transition-state theory on r2SCAN+rVV10 run on TiN (100), bare, reaction [C4H10Si]H* + MoCl5 → [C4H10Si]MoCl4* + HCl at a full inhibitor layer of butylsilane (bound by SiH3(nBu) → SiC4H11* + ½ H2; 5.6 per nm²), less one molecule per cell,, surface cell area 1.78 nm², p = 10 Pa (remark: not checked against measurements; a lower path may exist; from a constrained structure, not a true saddle; other bonds change too; the adsorbed precursor is ionized, so this holds only at about one per cell; the true top may be higher; with estimated vibrations) finished: log10(r_net / s⁻¹) per site at 250 °C, competing reactions neglected = -21.7, log10(r_net / s⁻¹) per site at 400 °C, competing reactions neglected = -17.4, log10(r_net / s⁻¹) per site at 550 °C, competing reactions neglected = -14.6
transition-state theory on optB88-vdW//r2SCAN+rVV10 run on bare (0001) face of ruthenium, reaction [C4H11O3Si]* + HfCl4 → Cl* + [C4H11O3Si]HfCl3* at a full inhibitor layer of butyltrihydroxysilane (bound by Si(nBu)(OH)3 → SiC4H11O3* + ½ H2; 5.1 per nm²), less one molecule per cell,, surface cell area 1.57 nm², p = 10 Pa (remark: not checked against measurements; a higher saddle may lie on the way; from a constrained structure, not a true saddle; the reference layer relaxed to a lower form; the top may be a constrained point on the way into the layer; with estimated vibrations) finished: base-10 logarithm of the unimolecular rate constant from the adsorbed state in s⁻¹ at 250 °C = 4.8
r2SCAN+rVV10 run on non-crystalline HfO₂ with 6.7 surface OH groups per square nanometer, reaction O-H* + HfCl4 → O-HfCl3* + HCl at a full inhibitor layer of 1,2-ethanedithiol (bound by ethanedithiol + OH* → C2H5S2* + H2O; 3.3 per nm²), cell footprint 1.19 nm² (remark: not checked against measurements; one patch of a glass that a learned potential made) finished: reaction energy with the products still adsorbed, referenced to the separated reactants = -1.07 eV
ωB97M-V//r2SCAN+rVV10 run on methylated amorphous SiO2 (a model of SiOCH), with 2.8 Si-CH3 and 1.4 OH per nm², reaction Ru(tmm)(CO)3 → Ru(tmm)(CO)2* + CO (Ru(tmm)(CO)3 = tricarbonyl(trimethylenemethane)ruthenium) at a full inhibitor layer of (3-aminopropyl)triethoxysilane (bound by APTES + H* → SiC7H18NO2* + C2H6O; 0.7 per nm²), 1.45 nm² cell (remark: not checked against measurements; one patch of a glass that a learned potential made; the slab may have a lower form) finished: ETS − E(separated reactants) = 1.02 eV, activation energy from the adsorbed state = 1.74 eV, ΔETS, inhibited minus uninhibited surface, each at its best site = -0.09 eV, reaction energy with the products still adsorbed, referenced to the separated reactants = 0.88 eV, overall reaction energy, separated reactants to separated products = 1.10 eV
transition-state theory on optB88-vdW//r2SCAN+rVV10 run on bare W(110), reaction CoCp2 → C10H9Co* + H* (by C-H scission; CoCp2 = bis(cyclopentadienyl)cobalt), 1.13 nm² cell, gas at 10 Pa (remark: r2SCAN+rVV10 missed its lab check on sticking probabilities; the adsorbed molecule has a nearly broken bond) finished: log10(r_net / s⁻¹) per site at 150 °C, competing reactions neglected = 4.3, log10(r_net / s⁻¹) per site at 250 °C, competing reactions neglected = 4.2, log10(r_net / s⁻¹) per site at 350 °C, competing reactions neglected = 4.2, log10(r_net / s⁻¹) per site at 450 °C, competing reactions neglected = 4.2
optB88-vdW//r2SCAN+rVV10 run on bare (111) face of copper, TiI4 adsorbed on a full inhibitor layer of aniline (bound by aniline → C6H6N* + ½ H2; 5.4 per nm²), cell footprint 1.48 nm² (remark: not checked against measurements) finished: ΔE_ads for the molecularly adsorbed state (negative = stable) = -0.63 eV
rev-vdW-DF2//r2SCAN+rVV10 run on amorphous Si₃N₄ surface with 4.3 NH₂ nm⁻² and 4.3 NH nm⁻², reaction N-H* + Al(iBu)3 → N-Al(iBu)2* + isobutane (Al(iBu)3 = triisobutylaluminium), cell footprint 2.33 nm² (remark: r2SCAN+rVV10 missed its lab check on barriers; a lower path may exist; its edge-sharing tetrahedra may be unusually reactive; one patch of a glass that a learned potential made; the slab has a lower form) finished: activation energy from the adsorbed state = 1.16 eV, ETS − E(separated reactants) = -0.62 eV
rev-vdW-DF2//r2SCAN+rVV10 run on bare (110) face of molybdenum, reaction [C4H11O3Si]H* + MoCl5 → [C4H11O3Si]MoCl4* + HCl at a full inhibitor layer of butyltrihydroxysilane (bound by Si(nBu)(OH)3 → SiC4H11O3* + ½ H2; 5.2 per nm²), cell footprint 1.54 nm² (remark: not checked against measurements; a product has no bond to the surface, and might desorb; the reference layer relaxed to a lower form) finished: overall reaction energy, separated reactants to separated products = -0.18 eV